Simulation summary

DFT-LDA gives a fcc Ag(001) slab (12.4 Å slab) an E_vac − EF of 4.7 eV. In the lab, it shows a work function of 4.64 eV (fcc, single crystal, (001) face).
DFT-LDA predicts that a fluorite-type Al2Cu(110) slab (4.1 Å slab) has an E_vac − EF of 4.6 eV.
GGA-PBE gives a CHfNNb(11-20) slab [P-6m2] (7.4 Å slab) an E_vac − EF of 3.1 eV.
rev-vdW-DF2 predicts that an AuCuSn2(010) slab [Pnnm] (10.9 Å slab) has an E_vac − EF of 4.5 eV.
revPBE predicts that a CdMg2O3(10-10) slab [P-3m1] (10.6 Å slab) has an E_vac − EF of 3.6 eV.
revPBE gives a MoTi(010) slab [Cmmm] (13.9 Å slab) an E_vac − EF of 4.0 eV.
GGA-PBE gives a (001) thin film of Co2Rh (roughly 12 Å in thickness, a {110} face of the cubic parent, outermost cobalt substituted with platinum) an E_vac − EF of 5.3 eV.
GGA-PBEsol gives an In3Ni2(0001) slab [P-3m1] (21.1 Å slab) an E_vac − EF of 4.2 eV.
GGA-PBEsol gives an Ag2BiInLi4(11-20) slab [R3m] (7.0 Å slab) an E_vac − EF of 3.8 eV.
GGA-PBE predicts that a SiZr2(101) slab [I4/mcm] (6.2 Å slab) has an E_vac − EF of 3.3 eV.
GGA-PBEsol gives the (11-20) surface of Sn2CGe [P3m1] (5.9 Å film) (remark: doubtful) an E_vac − EF of 4.1 eV.
r2SCAN meta-GGA predicts that the (100) surface of TiW [Cmmm] (11.0 Å film) has an E_vac − EF of 3.8 eV.
GGA-PBE predicts that a (10-10) thin film of Al3Pt2 (thickness: approx. 11 Å) has an E_vac − EF of 4.7 eV.
GGA-PBEsol gives a Ca3Hg2(100) slab [P4/mbm] (4.2 Å slab) an E_vac − EF of 3.1 eV.
r2SCAN meta-GGA predicts that a MnNiSeTe(11-20) slab [P3m1] (7.8 Å slab) (remark: doubtful) has an E_vac − EF of 5.1 eV.
GGA-PBE gives a BaCa5(100) slab [C2/m] (9.8 Å slab) an E_vac − EF of 2.7 eV.
r2SCAN meta-GGA predicts that a BS4V(100) slab [I-4] (12.6 Å slab) has an E_vac − EF of 5.4 eV.
rev-vdW-DF2 gives an isolated sheet of CdI2-type Br2Fe (layer count 3) an E_vac − EF of 5.4 eV.
GGA-PBEsol predicts that an isolated sheet of GeSSe4Sn3Te3 (remark: doubtful) has an E_vac − EF of 5.0 eV.
GGA-PBE gives the (001) surface of IrPd2NiGe2 [P-4m2] (19.3 Å film) an E_vac − EF of 4.7 eV.
GGA-PBE gives a bcc In(111) slab (6.4 Å slab) an E_vac − EF of 3.9 eV. In the lab, In (I4/mmm) shows a work function of 4.09 eV (polycrystal, photoelectric effect).
r2SCAN meta-GGA predicts that a Ge2LaNi2(100) slab [I4/mmm] (6.2 Å slab) has an E_vac − EF of 3.8 eV.
RPBE gives the (11-20) surface of Si3C [R3m] (6.8 Å film) an E_vac − EF of 4.7 eV.
GGA-PBEsol gives a CoGeIrSi(001) slab [P21] (9.4 Å slab) an E_vac − EF of 4.8 eV.